Calculated properties

With r2SCAN+rVV10, we obtain for CrSb2Y6 [P-62m, no. 189] a ρλ along the worst axis of 67.7 ×10⁻¹⁶ Ω m² and a degree of transport spin polarisation of 46 %. With DFT (r2SCAN), we obtain for BaIn9Pt2 [P6/mmm, no. 191] a ρλ along the worst axis of 25.9 ×10⁻¹⁶ Ω m². With DFT (r2SCAN), we obtain for AgIr3O9 [P2_1/m, no. 11] a ρλ along the worst axis of 61.5 ×10⁻¹⁶ Ω m². Calculations on BaIrGe3 [I4mm] with DFT (r2SCAN) yield a ρλ along the worst axis of 25.1 ×10⁻¹⁶ Ω m². With DFT (r2SCAN), we obtain for Mg3RhSn [Cmcm, no. 63] a ρλ along the worst axis of 22.3 ×10⁻¹⁶ Ω m². With DFT (r2SCAN), we obtain for InPd4Sn [C2/m, no. 12] a ρλ along the worst axis of 10.0 ×10⁻¹⁶ Ω m². With DFT (r2SCAN), we obtain for Co12Nd2P7 [P-6, no. 174] a ρλ along the worst axis of 50.3 ×10⁻¹⁶ Ω m² and a degree of transport spin polarisation of 55 %. Calculations on HfMn2W [P4/mmm, no. 123] with DFT (r2SCAN) yield a ρλ along the worst axis of 18.0 ×10⁻¹⁶ Ω m². Calculations on PdTaTi3 [C2/m, no. 12] with DFT (r2SCAN) yield a ρλ along the worst axis of 28.4 ×10⁻¹⁶ Ω m². Calculations on SSe2Te3Y6 [C2/m, no. 12] with r2SCAN+rVV10 yield a ρλ along the worst axis of 110 ×10⁻¹⁶ Ω m². Calculations on PS12Zr7 [R-3, no. 148] with DFT (r2SCAN) yield a ρλ along the worst axis of 63.3 ×10⁻¹⁶ Ω m². Calculations on Ca8GaZn2 [C2/m, no. 12] with DFT (r2SCAN) yield a ρλ along the worst axis of 46.7 ×10⁻¹⁶ Ω m² and a degree of transport spin polarisation of -85 %. With DFT (r2SCAN), we obtain for Ta6CoSn2 [P-62m] a ρλ along the worst axis of 32.3 ×10⁻¹⁶ Ω m². Calculations on gamma-TiAl [P4/mmm] with DFT (r2SCAN) yield a ρλ along the worst axis of 13.8 ×10⁻¹⁶ Ω m². With DFT (r2SCAN), we obtain for C3Si3Ta2Y4 [C2/c, no. 15] a ρλ along the worst axis of 92.8 ×10⁻¹⁶ Ω m². With DFT (r2SCAN), we obtain for FFeRh [P2/m, no. 10] a ρλ along the worst axis of 337 ×10⁻¹⁶ Ω m².